crystal, space group, case, theory, work function [eV]
iron silicide Fe9Si, "P4/mmm, tetragonal", (110) surface plane, r²SCAN, 4.82
intermetallic Fe4Pt3Ga (100) surface, "I4/mmm, tetragonal", -, r²SCAN, 4.39
intermetallic Co2NiGa3 (11-20) surface, "P-3m1, trigonal", -, r²SCAN, 4.77
intermetallic CaHgSn (101) surface, "Pnma, orthorhombic", -, r2SCAN+rVV10, 3.61
cobalt hydride Co4H, "Pm-3m, cubic", (221) surface plane, r²SCAN, 4.64
intermetallic Ni2Pd2PtAg (103) surface, "P4/mmm, tetragonal", -, r²SCAN, 4.77
Ti8AlC4, I4/m, (310) surface, r²SCAN, 3.73
L12 Fe3Ga, Pm-3m, (111) surface, r²SCAN, 4.74
iron silicide Fe3Si, "Pm-3n, cubic", (210) surface plane, r²SCAN, 4.44
CoRhGe, Cmcm, (100) surface, r²SCAN, 4.62
yttrium cobalt silicide YCo4Si2, "P42/mnm, tetragonal", (211) surface plane, r²SCAN, 4.04
intermetallic TiBe (110) surface, "Pm-3m, cubic", -, r²SCAN, 4.10
Hf3Se, Cmcm, (131) surface, r²SCAN, 3.80
iron niobium telluride FeNbTe2, "Pmna, orthorhombic", (010) surface plane, r2SCAN+rVV10, 4.52
copper sulfide CuS2, "P-421m, tetragonal", (001) surface plane, r2SCAN+rVV10, 5.14
intermetallic Nb2W3Mo4 (11-21) surface, "P-3m1, trigonal", -, r²SCAN, 4.16